La3InS6 [#148] by a fit to the RPA's screening (on r2SCAN's bands) => inverse range of the dielectric screening 1.23 Å⁻¹
Sc2In4O9 [#165] by r2SCAN => magnetic moment 0.00 μ_B/atom
CuGeAsS [#160] by HSE06 => calculated band-gap energy 0.39 eV
Li3TiIn4 [#123] by r2SCAN => volume per atom 19.0 Å3/atom
MgGeAs2 [I-42d] by an optimally tuned hybrid with spin-orbit coupling => calculated band-gap energy 1.56 eV
Ga2SiTe [#122], carriers: electrons by PBEsol, with the gap widened to HSE06's => high-frequency dielectric constant with the band gap corrected to the HSE06 value 12.1, total (electronic + ionic) dielectric constant with the gap shifted to that of HSE06 14.1
Fe4CoAl2 (10-17) [#166] by r2SCAN => work function 4.71 eV
Sr2Zn2As3 [#12] by r2SCAN => static εr 18.7
SmSbS [P4/nmm] by Meep, on r2SCAN => WGP extinction ratio at 365 nm 20.5 dB, optical transmission through the wire-grid polarizer (WGP) at 365 nm 68 %
SrLaFeRuO6 [#7] by r2SCAN => volume per atom 12.2 Å3/atom
Fe5Ni7 [C2/m] by r2SCAN => volume per atom 11.1 Å3/atom
BaGaGe (11-28) [#194] by r2SCAN => surface energy γ 0.63 J/m^2
Cs6Au3Hg [#11] by r2SCAN => D_calc 4.77 g/cm³, E_hull (compound itself excluded from the hull) 23 meV atom⁻¹, cohesion energy 1.74 eV/atom, density of states at the Fermi level 0.42 per eV per atom
TmAgTe2 [P-3m1], (10-11) surface by r2SCAN (remark: may be polar) => surface energy γ 0.46 J/m^2
Ag2CdGeS4 [#33] by r2SCAN => shear elastic modulus 16 GPa, modulus of elasticity 43 GPa
TeF4 (tellurium tetrafluoride) [#19] by r2SCAN+D4 => highest Γ-point phonon frequency without LO–TO splitting 674 1/cm, position of the strongest Raman peak 641 1/cm, area fraction of the strongest peak in the Raman spectrum 30 %
ScRhP [#62] by r2SCAN+rVV10 => formation energy -1.41 eV/atom
211 MAX phase vanadium aluminum carbide by linear response in r2SCAN => λ 0.35
CuBC4N4 (copper(I) tetracyanoborate) [#215], (211) facet by r2SCAN+rVV10 => surface energy γ 0.47 J/m^2
Cd2Zn2TeS3 [#5] by AMSET without the carriers' screening of phonons (r2SCAN's bands fitted to HSE06's, with spin-orbit coupling) => POP share of the total hole scattering rate at 600 K (pure crystal) 95 %, thermoelectric power factor (PF) anisotropy ratio, best/worst axis, with hole doping optimized for the best axis (AMSET, T = 600 K) 1.1, maximum p-type power factor along the best axis at 600 K from AMSET 8.1 μW/(cm K²), hole conductivity σp from AMSET (10¹⁹ holes/cm³, 600 K) 14 S/cm, hole mobility at p = 10¹⁹ cm⁻³ and 600 K (AMSET) 9 cm²/Vs
Mg3MoO6 [R3] by r2SCAN+rVV10 => D_calc 4.25 g/cm³, E_hull (compound itself excluded from the hull) 30 meV atom⁻¹, cohesion energy 5.54 eV/atom
BaNb2O6 (barium metaniobate) [#55] by HSE06 => magnetic moment 0.00 μ_B/atom
La2SbO [#129] by the bands' velocities (r2SCAN, with PBEsol's spin-orbit correction) => ωp (r2SCAN + SOC correction, if any) 3.22 eV
wolframite indium niobate by r2SCANh => formation energy -2.52 eV/atom
AgCu2SbS4 [#121] by r2SCAN+rVV10 => volume per atom 20.5 Å3/atom
calcite-type AlBO3 [R-3c] by r2SCAN0 (remark: without LO-TO splitting) => highest-frequency Γ mode without LO–TO splitting 1304 1/cm
Ga2BiP [I-42d] by HSE06 => calculated minimum direct band gap 0.55 eV
Zr4GaGe7 [#25] by r2SCAN => formation energy -0.64 eV/atom
A15 W3Si by r2SCAN => volume per atom 14.8 Å3/atom
AgGa2AsSe2 [#119] by r2SCAN's bands fitted to HSE06's (with spin-orbit coupling) => HSE06+SOC band gap of the bands used 0.77 eV
MgZnSeS [P3m1] by derived from AMSET without the carriers' screening of phonons (r2SCAN's bands fitted to HSE06's, with spin-orbit coupling), and from the phonons' Boltzmann equation (r2SCAN) => n-type zT_max at 900 K with κ_lat extrapolated from 300 K 0.073
La5Sb3 [P63/mcm] by r2SCAN (remark: the magnetic order is undecided) => magnetic moment 0.22 μ_B/atom